Calculated properties

Crystal  Symmetry  experiment  Functional  Formation energy [eV/atom]
RbCuZrSe3  Cmcm  -  DFT-r2SCAN  -1.33
PtBr2  Immm, #71  PtBr2 (phase not stated): formation enthalpy -80 kJ/mol, or -0.276 eV/atom (298 K)  r2SCAN+rVV10  -0.22